Computed values

[r2SCAN] melt-quenched amorphous Ga0.41Sn0.26Zn0.2Al0.13O1.53 (remark: a learned potential made the glass): static dielectric constant = 12.7
[r2SCAN] melt-quenched amorphous Zr0.65Hf0.35OxNy (N/(N+O) = 0.3) (remark: a learned potential made the glass): static dielectric constant = 28.6
[r2SCAN] amorphous La69Zr20Nb11 oxide (remark: a learned potential made the glass): static dielectric constant = 26.2
[r2SCAN] melt-quenched amorphous Hf0.42Si0.34Al0.24O1.88 (remark: a learned potential made the glass): static dielectric constant = 9.80
[r2SCAN] amorphous Ta71Zr29 oxide (remark: a learned potential made the glass): static dielectric constant = 19.8
[r2SCAN] melt-quenched amorphous Si0.56B0.25P0.1Li0.09O1.79 (remark: a learned potential made the glass): static dielectric constant = 4.06
[r2SCAN] a-SnSiZnOx (Sn:Si:Zn = 80:10:10) (remark: a learned potential made the glass): static dielectric constant = 14.3
[r2SCAN] amorphous Sn66Zn18Ge16 oxide (remark: a learned potential made the glass): static dielectric constant = 13.8
[r2SCAN] melt-quenched amorphous Ta0.56Sc0.44O2.06 (remark: a learned potential made the glass): static dielectric constant = 19.4
[r2SCAN] melt-quenched amorphous Si0.57Ca0.43O1.57 (remark: a learned potential made the glass): static dielectric constant = 7.33
[r2SCAN] melt-quenched amorphous Sn0.49Zn0.26In0.15Mg0.1O1.565 (remark: a learned potential made the glass): static dielectric constant = 14.3
[r2SCAN] melt-quenched amorphous Hf0.66Y0.34OxNy (N/(N+O) = 0.3) (remark: a learned potential made the glass): static dielectric constant = 21.2
[r2SCAN] melt-quenched amorphous Ti0.69Al0.23Ta0.08O1.925 (remark: a learned potential made the glass): static dielectric constant = 22.6
[r2SCAN] amorphous Al70Ti25Hf5 oxide (remark: a learned potential made the glass): static dielectric constant = 11.8
[r2SCAN] melt-quenched amorphous Zn0.54In0.34Si0.12O1.29 (remark: a learned potential made the glass): static dielectric constant = 12.3
[r2SCAN] melt-quenched amorphous Zn0.36Sn0.31In0.2W0.13O1.67 (remark: a learned potential made the glass): static dielectric constant = 15.4